Ca3In12Sn in P4/mmm, tetragonal, Hg substitutional on In (site 1 of 5), 1 out of 24 by GGA-PBEsol → DOS near E_F (about ±0.4 eV) 0.473 states/eV per atom
In4NPAs2 in P-42m, Si substituting for As, 1 in 8 by r²SCAN → DOS near E_F (about ±0.4 eV) 0.187 states/eV per atom
CaPtGe in P31m, trigonal by TM → DOS near E_F (about ±0.4 eV) 0.439 states/eV per atom
CrB-type ZrSi by OFR2 → DOS near E_F (about ±0.4 eV) 0.345 states/eV per atom